Simulation summary

With HSE, we obtain for Te substituting for Br (next to 2 Ca and 1 Mn) in a sheet of Ca2MnBr6 (1 in 18) (remark: doubtful) an ionisation energy of 6.64 eV.